Mg2Cd2SeS3 (R-3m) was studied in r2SCAN+rVV10, where its calculated bandgap equals 0.9 eV.

cerussite (PbCO3) (Pnma, no. 62) was studied in r2SCAN+rVV10, where its calculated bandgap equals 3.6 eV. When it is measured, the band gap is 4.4 eV.